DFT results

compound  space group  theory  net moment [μB/atom]
CaMn2O3  Immm  HSE06  1.67